formula, space group, system, method, calculated Eg [eV]
In3Ga2P2As3, Cm, "(010) surface, 4.1 Å thick", HSE06, 2.3
RhTaO4, P2/c, -, HSE12s, 2.7
MgLaNO, Pca21, "(100) surface, 8.5 Å thick", GW (G0W0@PBEsol), 2.9
GaAlAs2, P-3m1, "(11-20) surface, 9.4 Å film", r2SCAN+rVV10+SOC, 0.0
HfMn2P2, I4/mmm, -, r2SCAN, 0.0
HoMn2Si2, I4/mmm, -, PBEsol+SOC, 0.0
In3N2P, Imm2, "(100) surface, 5.6 Å thick", r2SCAN, 0.8
HfRhAs, P-62m, "(10-10) surface, 17.2 Å film", r2SCAN, 0.0